orthorhombic CaNbO₃, (100) surface plane by DFT (PBEsol) => work function 2.93 eV
triclinic Al₂₃B₅₀ (P1̄, No. 2), (001) surface plane by DFT (r2SCAN) => work function 4.37 eV
orthorhombic CrMnB₃ (Cmcm, No. 63), (131) surface plane by DFT (r2SCAN) => work function 4.90 eV
monoclinic Sc₄ZrO (C2/c, No. 15), (211̄) surface plane by DFT (r2SCAN) => work function 3.11 eV
cubic ordered V₃Ge₀.₅Si₀.₅ (Pm3̄, No. 200), (210) surface plane by DFT (r2SCAN) => work function 4.24 eV
tetragonal Hf₄GaSi (P4/mcc, No. 124), (112) surface plane by DFT (r2SCAN) => work function 3.59 eV
hexagonal Sc₃Hf₂Sb₃ (P6₃/mcm, No. 193), (101̄0) surface plane by DFT (r2SCAN) => work function 3.38 eV
orthorhombic YPtIn₄ (Cmcm, No. 63), (112) surface plane by DFT (r2SCAN) => work function 4.12 eV
MnP-type PdGe (Pnma), (001) surface by DFT (PBEsol) => work function 4.54 eV
bcc Co, (211) surface plane by DFT (r2SCAN) => work function 4.38 eV; vs experiment: Co (phase not stated): work function 5 eV (clean surface in vacuum)
rhombohedral ScBr (R3̄m, No. 166), (0001) surface plane by r2SCAN+D4 => work function 4.01 eV
Chevrel-phase SmMo₆S₈, (011̄2) surface plane by DFT (r2SCAN) => work function 5.13 eV
tetragonal NiAuIn₄ (P4/mmm, No. 123), (101) surface plane, NSP calculation by DFT (r2SCAN) => work function 4.15 eV
tetragonal BaCu₄As₃ (P4/mmm, No. 123), (001) surface plane by DFT (r2SCAN) => work function 1.41 eV
tetragonal LiZr₂Sb₃ (P4̄m2, No. 115), (112) surface plane by r2SCAN+rVV10 => work function 4.06 eV
A15 Zr₃Au (Pm3̄n, No. 223), (310) surface plane by r2SCAN+rVV10 => work function 3.71 eV
Ce2CoSi2 (C2/m), (11-3) surface by DFT (r2SCAN) => work function 3.10 eV
SrGaP (Cmcm), (010) surface by DFT (r2SCAN) => work function 1.64 eV
Mg7Pt2Au2 (I4/mmm), (112) surface by DFT (r2SCAN) => work function 3.96 eV
tetragonal KIrSi (P4/nmm, No. 129), (001) surface plane by r2SCAN+rVV10 => work function 1.91 eV
B2 ZrCo (Pm-3m), (210) surface by DFT (r2SCAN) => work function 3.92 eV
full-Heusler Co₂MnAl, (331) surface plane by DFT (r2SCAN) => work function 4.44 eV
tetragonal RuO₂ (I4₁/amd, No. 141), (101) surface plane by DFT (r2SCAN) => work function 5.31 eV; vs experiment: RuO2 (tetragonal, P42/mnm): work function 5.2 eV
L21 Fe₂CrAl, (110) surface plane by DFT (r2SCAN) => work function 4.69 eV
Fe3GaGe2 (P6/mmm), (0001) surface by DFT (r2SCAN) => work function 5.09 eV
DyTaN2 (Pnma), (102) surface by DFT (r2SCAN) => work function 2.55 eV
triclinic ScTi₉N₉ (P1̄, No. 2), (1̄21) surface plane by DFT (r2SCAN) => work function 2.69 eV
hexagonal WAl₅ (P6₃22, No. 182), (213̄0) surface plane by DFT (r2SCAN) => work function 4.20 eV
hexagonal Zr₃O (P6₃22, No. 182), (112̄0) surface plane by DFT (r2SCAN) => work function 3.56 eV
tetragonal Ni₅Cu₂Sb (I4/mmm, No. 139), (114) surface plane, NSP calculation by r2SCAN+rVV10 => work function 4.90 eV
orthorhombic Fe₂NiB (Pnma, No. 62), (011) surface plane by DFT (r2SCAN) => work function 4.65 eV
monoclinic CoAs₂, (100) surface plane, NSP calculation by DFT (r2SCAN) => work function 5.00 eV